{"compound": "reaction Ni(CH3CH(CH3)NC(CH3)NC(CH3)CH3)(iPr-amd)* → Ni(iPr-amd)* + CH3CH(CH3)NC(CH3)NC(CH3)CH3* on Ni-terminated δ-Ni2Si(100) (axes b < a < c)", "system": "iPr-amd: N,N'-diisopropylacetamidinate", "method": "harmonic transition-state theory on optB88-vdW//rev-vdW-DF2", "remark": "the same calculation in rev-vdW-DF2 missed its lab check on barriers", "log10 of the forward rate constant in s⁻¹ at 200 °C": 10.9, "log10 of the forward rate constant in s⁻¹ at 300 °C": 11.3, "log10 of the forward rate constant in s⁻¹ at 400 °C": 11.5, "log10 of the reverse reaction rate per site in s⁻¹ at unit coverages and 300 °C": 2.8}
{"compound": "the gas-phase reaction As(OMe)3 → AsH(OMe)2 + HCHO", "method": "CCSD(T)//PBE0-D3(BJ)", "remark": "not checked against measurements", "enthalpy of reaction at 298 K [kJ/mol]": 125.1}
{"compound": "amorphous In-Zn-O with In:Zn = 1:1", "system": "O atom (neighbours Zn at 1.92 Å (which has 4 O), In at 2.20 Å (6 O), In at 2.24 Å (6 O), In at 2.24 Å (6 O); 2.43 Å from the defect) at interstitial H (charge 0; as H on metal; nearest metals Zn at 1.8 Å, Zn at 1.8 Å, In at 3.6 Å, In at 3.6 Å and Zn at 3.6 Å)", "method": "LAK on r2SCAN geometries", "remark": "a learned potential made the glass; this form is never the stable one in HSE06", "local s spin magnetization inside the PAW sphere [electrons]": 0.005, "l = 1 projected spin population in the atom's PAW augmentation sphere [electrons]": 0.097}
{"compound": "gas-phase reaction Al(CH3)3 → Al(CH2)(CH3) + CH4", "method": "ωB97M-V//PBE0-D3(BJ) in PySCF", "remark": "not checked against measurements", "enthalpy of reaction at 298 K [kJ/mol]": 261.8}
{"compound": "pristine cobalt (0001) substrate", "system": "surface Co atom (bonded to 9 Co, and to O of the adsorbate; level with the adsorbate-free surface's top heavy atom; one of 3 alike) beside the adsorbed product of the step MoOCl4 → MoOCl3* + Cl*, 1.19 nm⁻² coverage", "method": "r2SCAN ΔSCF on r2SCAN+rVV10 geometries", "remark": "its lab check passed, but had no case like this; the product may have lower forms; about the mean of a spin-split line", "Co 2p3/2 core-level shift with respect to the substrate line [eV]": -0.06, "initial-state Co 2p3/2 chemical shift referenced to the substrate signal [eV]": -0.07, "Co 2p3/2 core-level shift from the substrate line (final-state part only) [eV]": 0.01}
{"compound": "gaseous In(OH2)", "system": "name: aquaindium", "method": "binary-encounter-Bethe (BEB) theory on Hartree-Fock orbitals with an ωB97M-V threshold", "remark": "not checked against measurements", "σ_ion (total, electron impact, 50 eV) [Å²]": 8.05, "σ_ion (total, electron impact, 70 eV) [Å²]": 8.00, "σ_ion (total, electron impact, 100 eV) [Å²]": 7.51, "σ_ion (total, electron impact, 200 eV) [Å²]": 5.92, "σ_ion (total, electron impact, 500 eV) [Å²]": 3.58, "σ_ion (total, electron impact, 1000 eV) [Å²]": 2.22}
{"compound": "O_i in a-Ga2O3", "system": "EF = Ec, μ = ½E(O2), O_a–O_b peroxo species when q = 0, r(O_a–Ga) = 1.93, 1.96 Å, r(O_b–Ga) = 2.03, 2.12 Å", "method": "HSE06 (relaxed in HSE06)", "remark": "a learned potential made the glass; not checked against measurements, and a related check on crystals missed; one site in one model", "charged-state formation energy (q = 0) [eV]": 1.30, "charged-state formation energy (q = -2) [eV]": -2.28}
{"compound": "zinc- and oxygen-doped cubic rocksalt Al0.75Sc0.25N (8.33% of cation sites and 8.33% of anion sites, respectively)", "system": "unstressed, disorder represented by a single Al32Sc12Zn4N44O4 quasirandom cell", "method": "LDA", "remark": "not checked against measurements", "lattice constant a [Å]": 4.154}
{"compound": "SiO2 (amorphous, F coverage 4.1 nm⁻²)", "system": "etch step (*O)SiF3 + HF(g) + NH3(g) → *OH + NH3(g) + SiF4(g) (HF breaking the last Si-O back bond, with NH3 as the proton's relay; once the site has reacted with 1 HF), at the silicon atom originally bound to fluorine at 1.56, 1.57 and 1.57 Å and to oxygen at 1.61 Å, with the 1.61 Å bond being cleaved, 1.45 nm² slab model", "method": "HSE06-D3(BJ)//r2SCAN+rVV10 with a CCSD(T) cluster correction", "remark": "r2SCAN+rVV10 missed its lab check on barriers; a barrierless path may exist; a higher saddle may lie on the way; a lower adsorbed state, with the proton already passed, may exist; one patch of a glass that a learned potential made; one site of one small amorphous model; the saddle covers only a later part of the step; the surface is metastable, as it has a lower form", "activation energy Ea with respect to the adsorbed reactant state [eV]": 0.10, "overall Ea (max. rise from any state to a later one, incl. desorption) [eV]": 0.98}
{"compound": "breaking of the Si-C bond in a cluster model of SiC or SiCO, Si(OH)3-CH2SiH3, through acid hydrolysis with H3O⁺ in water", "system": "extra explicit H2O: 3, etchant: 1 mol/L, mechanism: dissociative", "method": "ωB97M-V/C-PCM//B3LYP-D4", "remark": "this method missed its lab check; probably too high, as the hydronium must stay beside the bond", "free energy of the product complex with respect to the isolated reactants at 25 °C [kJ/mol]": -32.7}
{"compound": "zinc-blende GaP", "space_group": "F-43m", "system": "Co on Ga's site", "method": "r2SCAN with HSE06 band edges", "remark": "a charge may not be stable; a further charge may be stable; this method missed its lab check", "maximum stable charge state, q_max [e]": 2}
{"compound": "loss of one CH3CH(CH2)CH3 ligand from Al(CH3CH(CH2)CH3)3F* to form Al(CH3CH(CH2)CH3)2F* + CH3CH(CH2)CH3* on the aluminum/iridium-terminated IrAl(110) facet", "method": "RPBE//rev-vdW-DF2", "remark": "this method puts whole depositions too far uphill; a bond is so stretched that an adsorbate may be little more than its pieces", "reaction energy relative to isolated adsorbed species, without coadsorbate interactions [eV]": -1.10}
{"compound": "β-Si3N4", "system": "B(N) defect, neutral defect at the 2c nitrogen position on the 3-fold axis, boron off-site after relaxation, 1e20 defects per cm³, direction-averaged", "method": "PBEsol (partly with r2SCAN force constants) + T-matrix and Boltzmann transport", "remark": "the same calculation in r2SCAN missed its lab check; this method makes the pure crystal's conductivity far too high", "LTC at 300 K with a 20 nm boundary MFP [W/m-K]": 18.3, "LTC at 300 K with a 100 nm boundary MFP [W/m-K]": 38.6, "LTC at 300 K with a 1000 nm boundary MFP [W/m-K]": 73.8}
{"compound": "amorphous HfO2 with 6.7 OH per nm²", "system": "reaction C4H9S* + H2 → BuSH + H* at a full inhibitor layer of butanethiol (bound by BuSH + OH* → C4H9S* + H2O; 3.3 per nm²), 1.19 nm² cell", "method": "HSE06-D3(BJ)//r2SCAN+rVV10", "remark": "r2SCAN+rVV10 missed its lab check on layers' densities and losses; one patch of a glass that a learned potential made", "reaction barrier from the adsorbed state [eV]": 1.83, "energy of the transition state with respect to the separated reactants [eV]": 1.81, "reaction energy from the separated reactants to the adsorbed products [eV]": 1.64, "ΔEr for non-interacting reactants going to non-interacting products [eV]": 2.36, "energy required to desorb the gaseous product [eV]": 0.72}
{"compound": "HfO2 + 6.25 at.% Al (cation basis), orthorhombic Pbca, antipolar, with 1.56% of O sites empty to balance the dopant charge", "system": "epitaxially strained to the (111) plane of the polar phase at +1% biaxial strain, in its own lowest-energy orientation, single Hf30Al2O63 SQS", "method": "r2SCAN", "remark": "not checked against measurements", "min(apc, bpc, cpc) [Å]": 5.022, "pseudocubic lattice parameter bpc, with apc ≤ bpc ≤ cpc [Å]": 5.050, "pseudocubic long-axis length [Å]": 5.236}
{"compound": "zincite (ZnO)", "system": "Al(Zn) defect, in the q = +1 charge state", "method": "r2SCAN", "remark": "such values missed their lab check", "initial-state O 1s core-level binding-energy shift relative to the perfect crystal, averaged over 4 atoms 1.8 Å from the defect center [eV]": 0.76, "O 1s EB(defective) − EB(pristine) in the initial-state picture for an atom 3.2 Å from the defect centre [eV]": 0.40}